Computed values

Al3Sb2As in I-4m2 by HSE06@PBE => theoretical smallest direct gap 1.532 eV